First-principles data

## Ge5Si2C (Pm), Al substituting for Ge (site 4 of 5), 5% Al
PBEsol results
mean density of states in a window of roughly ±0.4 eV centred on E_F: 0.167 states/eV per atom